First-principles data

With DFT-r2SCAN, we obtain for Eu1 N7 Si4 Y1 (space group P63mc) a log-log slope of magnetic moment versus volume of 0.01 and a bulk modulus under hydrostatic loading of 185 GPa. Calculations on Ba1 O6 Te1 Ti1 (space group P-31c) with DFT-r2SCAN yield a rigidity modulus of 41.3 GPa, an elastic modulus of 108 GPa, a Poisson's ratio (μ) of 0.31, a D_calc of 4.98 g cm⁻³, a bulk modulus under hydrostatic loading of 89.5 GPa and an elastic anisotropy (universal index) of 1.4. With DFT-r2SCAN, we obtain for F12 K3 Zn4 (space group Im-3m) a magnitude of CQ(Zn) of 1.15 MHz, a highest ν_NQR(Zn) of 0.345 MHz, a zz component of the F electric-field-gradient tensor in its principal axis system of 13.4 ×10²¹ V/m² and an EFG asymmetry (F) of 0.07. Calculations on Al7 Ga1 Y12 (space group I4/mcm) with DFT-r2SCAN yield a formation energy from the elements of -0.44 eV/atom. With r2SCAN+rVV10 shifted to the HSE06 gap, we obtain for Ba3 N1 P1 (space group P63/mmc) a computed absorption edge offset above Eg of 0.24 eV, a direct optical absorption onset E_onset at 10 μm⁻¹ of 2.12 eV, an optical absorption coefficient for vertical transitions at a wavelength of 589 nm of 9.5 per μm and a limiting efficiency of a 0.5-micrometre-thick solar cell based on the direct absorption spectrum of 23.7 %. With DFT-r2SCAN, we obtain for Ag1 Sc1 Zn14 (space group Amm2) a Drude plasma energy ħΩ_p of 5.29 eV, an rms electron group velocity at EF of 7.24 ×10⁵ m/s, a ρλ of 14.0 ×10⁻¹⁶ Ω m², a smallest intraband plasma frequency of 4.85 eV, a largest intraband plasma frequency of 5.60 eV and a best-axis ρλ of 13.3 ×10⁻¹⁶ Ω m². With DFT-r2SCAN, we obtain for Cr1 Si1 Ta1 (space group P-62m) a small-sphere absorption in water over the 400–700 nm range of 9.2 μm²/μm³ and a small-sphere absorption in water over the 700–1350 nm range of 2.5 μm²/μm³. With r2SCAN+rVV10, we obtain for In2NpBr4F2 (space group C2/m) an electron DOS effective mass of 12 m_e, a CB effective density of states at room temperature of 1e+21 per cm³, a separation between the lowest conduction band and the next one of the same spin of 0.00 eV, an opposite-spin CB edge relative to the overall CB minimum of 0.46 eV, an effective hole mass of 1.4 m_e and a hole DOS effective mass of 1.4 m_e. With DFT-r2SCAN, we obtain for SrRh2SnP (space group P4/nmm) a computed energy gap of 0.00 eV. With DFT-r2SCAN, we obtain for the 99Ru Mössbauer spectrum of Y5Ru4Ga (space group P4/mmm) an average Mössbauer isomer shift (IS) referenced to ruthenium metal of -0.18 mm/s. Calculations on Ba2 La1 S4 Sr1 (space group P2/m) with r2SCAN+rVV10 yield a volume of 28.9 A^3/atom. Calculations on Co4 In1 Ti3 (space group R-3m) with DFT-r2SCAN yield a computed width of the forbidden gap in the insulating spin sub-band of 0.75 eV.